Computed values

At the Boltzmann equation in r2SCAN+rVV10 level, HgZn2SeS2 [Cmc21] shows a r2SCAN BTE coherent share of κ_lat at 300 K of 5.30 %, a κ_L anisotropy (max/min) at 300 K from the r²SCAN phonon BTE of 1.49, a lowest directional κ_L at 300 K (r2SCAN, phonon BTE) of 1.67 W/(m·K), an average frequency-normalised phonon linewidth at 300 K (Boltzmann transport, r2SCAN) of 2.66 % and a r²SCAN+rVV10 κ_l,avg at T = 300 K of 2.01 W/(m·K).
At the Boltzmann equation in r2SCAN+D4 level, AlSe [R3m] shows a r2SCAN BTE coherent share of κ_lat at 300 K of 0.12 %, a r²SCAN+rVV10 κ_l,avg at T = 300 K of 25.1 W/(m·K), an average frequency-normalised phonon linewidth at 300 K (Boltzmann transport, r2SCAN) of 0.61 %, a lowest directional κ_L at 300 K (r2SCAN, phonon BTE) of 1.73 W/(m·K) and a κ_L anisotropy (max/min) at 300 K from the r²SCAN phonon BTE of 21.30.
At the Boltzmann equation in r2SCAN level, ilmenite-type MgGeO3 [R-3] shows a r2SCAN BTE coherent share of κ_lat at 300 K of 2.00 %, a κ_L anisotropy (max/min) at 300 K from the r²SCAN phonon BTE of 1.26, a lowest directional κ_L at 300 K (r2SCAN, phonon BTE) of 14.46 W/(m·K), an average frequency-normalised phonon linewidth at 300 K (Boltzmann transport, r2SCAN) of 1.20 % and a mean phonon thermal conductivity at 300 K calculated with the r2SCAN functional of 17.0 W/(m·K).
At the Boltzmann equation in r2SCAN+rVV10 level, spinel MgLu2Se4 shows a r2SCAN BTE coherent share of κ_lat at 300 K of 4.00 %, a κ_L anisotropy (max/min) at 300 K from the r²SCAN phonon BTE of 1.00, a lowest directional κ_L at 300 K (r2SCAN, phonon BTE) of 5.60 W/(m·K), an average frequency-normalised phonon linewidth at 300 K (Boltzmann transport, r2SCAN) of 1.20 % and a r²SCAN+rVV10 κ_l,avg at T = 300 K of 5.6 W/(m·K).
According to Boltzmann equation in r2SCAN+rVV10, InZn2AgTe4 [I-42m] has a r2SCAN BTE coherent share of κ_lat at 300 K of 2.39 %, a κ_L anisotropy (max/min) at 300 K from the r²SCAN phonon BTE of 1.14, a lowest directional κ_L at 300 K (r2SCAN, phonon BTE) of 3.33 W/(m·K), an average frequency-normalised phonon linewidth at 300 K (Boltzmann transport, r2SCAN) of 1.81 % and a direction-averaged lattice contribution to the thermal conductivity at 300 K from Boltzmann transport theory at the r2SCAN level of 3.64 W/(m·K).
According to Boltzmann equation in r2SCAN+rVV10, CdSr2As2 [Cmc21] has a r2SCAN BTE coherent share of κ_lat at 300 K of 7.00 %, a κ_L anisotropy (max/min) at 300 K from the r²SCAN phonon BTE of 1.82, a lowest directional κ_L at 300 K (r2SCAN, phonon BTE) of 1.46 W/(m·K), an average frequency-normalised phonon linewidth at 300 K (Boltzmann transport, r2SCAN) of 1.80 % and a r²SCAN+rVV10 κ_l,avg at T = 300 K of 1.99 W/(m·K).
According to Boltzmann equation in r2SCAN, ZrDy2S5 [Pnma] has a r2SCAN BTE coherent share of κ_lat at 300 K of 9.18 %, a κ_L anisotropy (max/min) at 300 K from the r²SCAN phonon BTE of 1.42, a lowest directional κ_L at 300 K (r2SCAN, phonon BTE) of 2.26 W/(m·K), an average frequency-normalised phonon linewidth at 300 K (Boltzmann transport, r2SCAN) of 1.94 % and a mean phonon thermal conductivity at 300 K calculated with the r2SCAN functional of 2.79 W/(m·K).
At the Boltzmann equation in r2SCAN level, Zn3TeS2 [Cc] shows a r2SCAN BTE coherent share of κ_lat at 300 K of 1.07 %, a κ_L anisotropy (max/min) at 300 K from the r²SCAN phonon BTE of 1.17, a lowest directional κ_L at 300 K (r2SCAN, phonon BTE) of 12.53 W/(m·K), an average frequency-normalised phonon linewidth at 300 K (Boltzmann transport, r2SCAN) of 1.69 % and a direction-averaged lattice contribution to the thermal conductivity at 300 K from Boltzmann transport theory at the r2SCAN level of 13.52 W/(m·K).
According to Boltzmann equation in r2SCAN, PtTe [P42/mmc] has a r2SCAN BTE coherent share of κ_lat at 300 K of 0.37 % and an average frequency-normalised phonon linewidth at 300 K (Boltzmann transport, r2SCAN) of 0.49 %.
According to Boltzmann equation in r2SCAN+rVV10, BeCu2GeTe4 [I-4] has a r2SCAN BTE coherent share of κ_lat at 300 K of 0.46 %, a κ_L anisotropy (max/min) at 300 K from the r²SCAN phonon BTE of 1.08, a lowest directional κ_L at 300 K (r2SCAN, phonon BTE) of 11.99 W/(m·K), an average frequency-normalised phonon linewidth at 300 K (Boltzmann transport, r2SCAN) of 0.93 % and a direction-averaged lattice contribution to the thermal conductivity at 300 K from Boltzmann transport theory at the r2SCAN level of 12.66 W/(m·K).
According to Boltzmann equation in r2SCAN+rVV10, ZnSc2O4 [Fd-3m] has a r2SCAN BTE coherent share of κ_lat at 300 K of 3.00 %, a κ_L anisotropy (max/min) at 300 K from the r²SCAN phonon BTE of 1.00, a lowest directional κ_L at 300 K (r2SCAN, phonon BTE) of 16.73 W/(m·K), an average frequency-normalised phonon linewidth at 300 K (Boltzmann transport, r2SCAN) of 1.70 % and a direction-averaged lattice contribution to the thermal conductivity at 300 K from Boltzmann transport theory at the r2SCAN level of 16.73 W/(m·K).
At the Boltzmann equation in r2SCAN level, PtCaTeO6 [P312] shows a r2SCAN BTE coherent share of κ_lat at 300 K of 1.08 %, a κ_L anisotropy (max/min) at 300 K from the r²SCAN phonon BTE of 3.50, a lowest directional κ_L at 300 K (r2SCAN, phonon BTE) of 5.54 W/(m·K), an average frequency-normalised phonon linewidth at 300 K (Boltzmann transport, r2SCAN) of 0.68 % and a mean phonon thermal conductivity at 300 K calculated with the r2SCAN functional of 14.8 W/(m·K).